Computed values

Within RPBE//rev-vdW-DF2, CH3OH adsorbed on Ru(10-15) precovered with 2.4 Me-amd per nm² (1.69 nm² cell, Me-amd: N,N'-dimethylacetamidinate) (remark: the same calculation in rev-vdW-DF2 missed its lab check on clean surfaces) is found to have an adsorption energy E_ads (negative = bound) of 0.27 eV.